DFT results

ordered GeS₀.₂₅Se₀.₅Te₀.₂₅ (space group Pm, no. 6) by PBEsol -> reciprocal of the direction-averaged inverse hole effective mass 0.487 mₑ